{"compound": "Mn3TiP6Te2O24", "space_group": "R3, no. 146", "method": "r2SCAN+U", "volume magnetization μ_0M [T]": 0.12}